We ran RPBE//rev-vdW-DF2 on a SiH₂Br₂ surface species on ScSi(010) with Sc and Si in the topmost layer (axis lengths c < a < b) (remark: the same calculation in rev-vdW-DF2 missed its lab check; an adsorbate has partly split; some starts fell apart, so it may be short-lived) and found that its binding energy to the surface (negative if bound) is -2.17 eV and its E_form (ref. HBr(g), SiH₄(g), H₂(g)) is -3.56 eV.

When a Ga atom (bonded to 6 O at 1.88 to 2.20 Å) in a-In–Ga–Zn–O with cation ratio In:Ga:Zn = 1:4:1 (defect-free, quenched sample 7) is calculated with r2SCAN with semicore states (remark: such values missed their lab check; a learned potential made the glass; the sign means little, as η is near 1), the C_Q (e²qQ/h) of ⁷¹Ga is -20.4 MHz.

We ran a mean-field microkinetic model on rev-vdW-DF2 (worse than guessing on published processes) on thermal ALD of NiSi on Ni/Si-terminated NiSi(010) (axes b < a < c) from Ni(CO)4, then SiCl4, then H2 (doses: 10 Pa for 2 s then 100 Pa for 10 s then 100 Pa for 10 s, with 5 s purges) (remark: this model missed its lab check; growth from the precursor alone may be false; the model has no sink for the precursor's carbon, so any that stays limits growth; saturation is unsure, as dense layers rebuild the surface; unlimited, CVD-like growth from an endless supply of gas, off the film's composition) and found that its net Ni GPC at 100 °C is 12 atoms/nm² and its net Si GPC at 100 °C is 0.00 atoms/nm².

When palladium at an interstitial site (Pdᵢ) in cubic lanthanum(III) oxide (Ia3̄, No. 206) is calculated with DD-RSH-CAM (remark: a lower state may be missing; less sure for a partly filled d or f shell; r2SCAN misplaces the host's 4f levels; the host's gap may be too wide; this method missed its lab check), the ε(4+/2+) − Ev is 1.79 eV, the Ec − ε(4+/2+) is 4.42 eV, the ε(2+/+) − Ev is 2.83 eV, the Ec − ε(2+/+) is 3.38 eV, the ε(+/0) − Ev is 3.23 eV and the Ec − ε(+/0) is 2.99 eV.

When an antimony dopant on a zirconium site (Sb_Zr) in monoclinic zirconium oxide (P2₁/c, No. 14) (net spin 1 μB at charge 0 and 0 μB at charge -1) is calculated with DFT-r2SCAN (remark: one charge is never the lowest (negative U); the host also self-traps holes; such values missed their lab check), the emission FWHM at 0 K for hole capture in charge state -1 is 0.51 eV.

When an O atom (bonded to 2 In and 1 Ga at 1.86 to 2.07 Å) in amorphous In-Ga oxide (In:Ga = 2:1) (defect-free, quenched sample 8) is calculated with r2SCAN with semicore states (remark: such values missed their lab check; a learned potential made the glass), the ¹⁷O quadrupolar coupling constant C_Q is 5.41 MHz.

We ran DFT-HSE06 on Ga on Si's site next to N on O's site in α-quartz SiO2 (P3221) (in its lowest form at each charge) (remark: its two charges lie on unlike sites or axes; not checked against measurements) and found that its ε(+/0) − Ev is 1.75 eV.

When an O atom (in C5H5MgO3; bonded to 2 O) of the adsorbed product of the step O-Mg(C5H5)* + O3 → O-Mg(C5H5O3)* (earlier: MgCp2 binds at O-H and loses Cp as CpH) on hydroxylated MgO(111) substrate with 13.1 × 10¹⁴ bridging OH groups/cm² (coverage 1.09 per nm²) is calculated with PBEsol ΔSCF on r2SCAN+rVV10 geometries (remark: its lab check passed, but had no case like this; the product may have lower forms; less sure, as electrons probably drifted into a level that the hole pulls down), the binding energy Eb of the oxygen 1s level with respect to the vacuum level of the surface without adsorbates (calibrated to one measured line) is 537.01 eV and the O 1s chemical shift referenced to the substrate's own O 1s line is 4.65 eV.

We ran rev-vdW-DF2//r2SCAN+rVV10 on the reaction SiH2Cl2(g) → SiH2Cl* + Cl* (dissociative adsorption; SiH2Cl goes to the In adatom and Cl to the In rest atom) at an adatom and the nearest rest atom (bare In and bare In) on clean InN(0001)-(2×2) surface with In adatoms (1.30 nm² cell) (remark: not checked against measurements; its electronic state is in doubt; the path was followed in a higher electronic state) and found that its E(product) − E(separated reactants) is -1.58 eV.

When the etch step (*Ge)2(*GeH)Ge(OCH3) + HCl(g) → (*Ge)2GeCl(OCH3) + *GeH2 (HCl breaking the Ge-Ge dimer bond) on dimerized Ge(100)-(2×1) with one terminal Ge-H bond per dimer atom (1.28 nm² cell) is calculated with HSE06-D3(BJ)//r2SCAN+rVV10 with a ωB97M-V cluster correction (remark: r2SCAN+rVV10 missed its lab check on barriers), the barrier height relative to the separated reactants is 1.33 eV and the reverse barrier height is 2.07 eV.

We ran transition-state theory on r2SCAN+rVV10 on the reaction Y-O + NH3 → Y-NH2 + H-O of one molecule with one Y-O bond in amorphous Y₂O₃ network (at one 2.33 Å bond picked for a low product, with the attacked Y bonded to 7 O, and the leaving O to 4 Y at angles of 103°, 132° and 139° to the bond) (remark: not checked against measurements; a learned potential made the glass; other bonds change too; the search is unsure in glasses with a metal; no tunnelling or back reaction) and found that its log10(k/s⁻¹) at 400 °C, with the molecule already next to the bond is 11.8 and its log10(k/s⁻¹) at 900 °C, with the molecule already next to the bond is 12.5.

We ran r2SCAN+rVV10//rev-vdW-DF2 on dissociation of adsorbed SiHCl₃ into SiCl₃* and H* on Si-terminated NbSi₂(101̄2) bearing 7.8 CH₃ per nm² (1.53 nm² cell) (remark: the same calculation in rev-vdW-DF2 missed its lab check on clean surfaces' barriers; the surface itself rearranges; the layer rearranges into a higher form than its reference, and a lower one may exist; may include a further rebuilding of the surface; the saddle is mainly another motion than the bond's breaking) and found that its activation barrier relative to the adsorbed reactant is 1.25 eV and its transition-state energy relative to the gas-phase reactant is 0.92 eV.

We ran ωB97M-V/SMD//B3LYP-D4 on intermediate 2 of the F⁻-induced Si-Ge bond cleavage of Si(OH)₃-Ge(GeH₃)₃, a cluster model of SiGe, in water (3 further explicit waters, etchant at 1 mol/L, associative path; at this point: with the bond broken and a new group on the center) and found that its partial charge on the central Si from IAO population analysis is 1.99 e, its intrinsic atomic orbital (IAO) charge of the departing germanium is -0.43 e and its Si-F Wiberg bond order (new bond) is 0.62.

We ran LC-ωPBE-D3(BJ)/SMD//B3LYP-D4 on the aqueous cleavage of the Si-Si bond of SiH(SiH3)2-SiH3 (a cluster model of silicon) by HF2⁻ (2 further explicit waters, etchant at 1 mol/L, an alternative to the lowest path found, associative path) (remark: this method missed its lab check) and found that its overall free-energy barrier ΔG‡ (25 °C, largest climb from the reactants or any earlier minimum) is 124.1 kJ/mol.

We ran harmonic transition-state theory on RPBE//rev-vdW-DF2 on the reaction BCl2* → BCl* + Cl* on Rh(100) (remark: no saddle was found on the path) and found that its log10 of the forward rate constant in s⁻¹ at 200 °C is 11.5, its log10 of the forward rate constant in s⁻¹ at 300 °C is 11.9, its log10 of the forward rate constant in s⁻¹ at 400 °C is 12.3 and its base-10 logarithm of the per-site reverse rate constant in s⁻¹ at 300 °C and unit coverages is 1.6.

When an O atom (bonded to 1 In and 3 Zn at 1.92 to 2.19 Å) in In-Zn-O in the amorphous phase (In:Zn at. ratio 1:2) (defect-free, quenched sample 7) is calculated with r2SCAN with semicore states (remark: such values missed their lab check; a learned potential made the glass), the ¹⁷O quadrupolar coupling constant C_Q is 1.96 MHz.